Formula, System, Theory, Remark, Mean nearest-neighbor distance of Al [Å], Displacement of Al from the lattice site [Å], Mean nearest-neighbor distance of the replaced atom in the undoped host [Å]
CdTe (F-43m) with Al on 3.12% of the Cd sites (4.5×10²⁰ cm⁻³), "periodic array of neutral dopants, at the undoped r2SCAN+rVV10 lattice, site symmetry -43m", DFT-r2SCAN, not checked against measurements, 2.663, 0.00, 2.822